Computed values

Task: estimate the r²SCAN result for Mo2Ta3 (R-3m).
Answer: D(E) averaged from about 0.4 eV below to about 0.4 eV above EF 0.733 states/eV per atom

Task: estimate the GGA-PBEsol result for the neutral nitrogen vacancy in InZr4N2 (Cmcm) (supercell of 28 atoms) (remark: doubtful: it relaxed to a cell whose proportions differ from the given one's by over 8%).
Answer: D(E) averaged from about 0.4 eV below to about 0.4 eV above EF 0.487 states/eV per atom

Task: estimate the GGA-PBEsol result for the neutral nickel vacancy (site 4 of 5) in Ni14VSi (P4/mmm) (supercell of 32 atoms).
Answer: D(E) averaged from about 0.4 eV below to about 0.4 eV above EF 1.401 states/eV per atom, spin polarisation near the Fermi level -27.01 %, total spin magnetic moment of the cell 6.675 μ_B and highest spin moment of any atom 0.494 μ_B

Q: What does GGA-PBEsol give for Hf substituting for Sc (11-fold site) in Sc6RuTe2 (P31m) (1 in 18)?
A: The D(E) averaged from about 0.4 eV below to about 0.4 eV above EF is 0.933 states/eV per atom.

Task: estimate the r²SCAN result for a neutral Co vacancy (site 2 of 4) in TaNbCo8Al2 (P3m1) (36-atom cell).
Answer: D(E) averaged from about 0.4 eV below to about 0.4 eV above EF 0.951 states/eV per atom, spin polarisation near the Fermi level -31.44 %, total spin magnetic moment of the cell 35.49 μ_B and highest spin moment of any atom 1.844 μ_B

Q: What does r²SCAN give for a neutral Co-on-Pt antisite (site 2 of 5) in MoCoPt14 (P4/mmm) (32-atom cell)?
A: The D(E) averaged from about 0.4 eV below to about 0.4 eV above EF is 1.014 states/eV per atom, the spin polarisation near the Fermi level is -4.65 %, the total spin magnetic moment of the cell is 10.52 μ_B and the highest spin moment of any atom is 2.348 μ_B.

Task: estimate the r²SCAN result for Hf substituting for Ca in Ca2AuZn4Si3 (P-4m2) (1 in 8).
Answer: D(E) averaged from about 0.4 eV below to about 0.4 eV above EF 0.238 states/eV per atom

Q: What does LAK give for cadmium at the magnesium position in Hf2MgC (P63/mmc) (1 of 8 replaced)?
A: The D(E) averaged from about 0.4 eV below to about 0.4 eV above EF is 0.525 states/eV per atom.

Q: What does rMS-RPBEl give for the neutral aluminum vacancy in ordered Zr3In0.5Al0.5 (Pm-3) (supercell of 32 atoms)?
A: The D(E) averaged from about 0.4 eV below to about 0.4 eV above EF is 1.149 states/eV per atom.

Q: What does GGA-PBEsol give for Sc4As2PSe (P2/m)?
A: The D(E) averaged from about 0.4 eV below to about 0.4 eV above EF is 0.274 states/eV per atom.

Q: What does r2SCAN+rVV10 give for gallium at the tungsten position (site 2 of 3) in W3TaSe6Te2 (Pmm2) (1 of 6 replaced)?
A: The D(E) averaged from about 0.4 eV below to about 0.4 eV above EF is 0.455 states/eV per atom.

Task: estimate the r²SCAN result for lutetium at the yttrium position in CuY2Mg3 (R-3m) (1 of 8 replaced).
Answer: D(E) averaged from about 0.4 eV below to about 0.4 eV above EF 0.801 states/eV per atom

Q: What does r2SCAN+rVV10 give for Ge2TeSe6 (C2/m)?
A: The D(E) averaged from about 0.4 eV below to about 0.4 eV above EF is 0.169 states/eV per atom.

Q: What does DFT-LDA give for tellurium at the sulfur position in rock salt yttrium monosulfide (1 of 16 replaced)?
A: The D(E) averaged from about 0.4 eV below to about 0.4 eV above EF is 0.473 states/eV per atom.

Task: estimate the HSE result for cadmium at the indium position in InNi2CoSb (P-6m2) (1 of 6 replaced).
Answer: D(E) averaged from about 0.4 eV below to about 0.4 eV above EF 0.456 states/eV per atom

Task: estimate the SOGGA result for a neutral Ag-on-Cu antisite (12-fold site) in Ag2Cu (P-3m1) (36-atom cell).
Answer: D(E) averaged from about 0.4 eV below to about 0.4 eV above EF 0.283 states/eV per atom